DFT results

| crystal | space group | theory | result |
|---|---|---|---|
| FeCrBr6 | Fdd2 | r2SCAN+rVV10 | maximum local moment m_max 3.91 μB; magnetization 0.11 T; FM stabilisation energy against the most favourable competing order -29 meV per magnetic atom |
| LiV2O4 | P2/m | r2SCAN | formation energy from the elements -2.52 eV per atom |